{"compound": "Zr6FeTe2", "space_group": "P-62m", "method": "r2SCAN", "mean on site force constant (Zr) [N/m]": 126, "mean on site force constant (Fe) [N/m]": 98, "mean on site force constant (Te) [N/m]": 163}
{"compound": "CrB-type AlZr", "space_group": "Cmcm", "method": "r2SCAN", "mean on site force constant (Zr) [N/m]": 140, "mean on site force constant (Al) [N/m]": 130}
{"compound": "tetragonal HfPd₄Sb₄Zr₂", "space_group": "I4̄2m", "method": "r2SCAN", "mean on site force constant (Hf) [N/m]": 174, "mean on site force constant (Zr) [N/m]": 172, "mean on site force constant (Pd) [N/m]": 146, "mean on site force constant (Sb) [N/m]": 146}
{"compound": "rhombohedral Mn₃PS₈", "space_group": "R3̄m", "method": "r2SCAN+rVV10", "mean on site force constant (Mn) [N/m]": 227, "mean on site force constant (P) [N/m]": 176, "mean on site force constant (S) [N/m]": 145}
{"compound": "tetragonal As₄BeSn₂Zn", "space_group": "I4̄2m", "method": "r2SCAN", "mean on site force constant (Be) [N/m]": 111, "mean on site force constant (Zn) [N/m]": 99, "mean on site force constant (Sn) [N/m]": 172, "mean on site force constant (As) [N/m]": 158}
{"compound": "KMgMnCl6", "space_group": "C2/c", "method": "r2SCAN+U+rVV10", "mean on site force constant (K) [N/m]": 33, "mean on site force constant (Mg) [N/m]": 96, "mean on site force constant (Mn) [N/m]": 181, "mean on site force constant (Cl) [N/m]": 71}
{"compound": "cubic ReSTe", "space_group": "F4̄3m", "method": "r2SCAN", "mean on site force constant (Re) [N/m]": 429, "mean on site force constant (Te) [N/m]": 142, "mean on site force constant (S) [N/m]": 227}
{"compound": "CsCl-type CaPd", "method": "r2SCAN", "mean on site force constant (Ca) [N/m]": 71, "mean on site force constant (Pd) [N/m]": 38}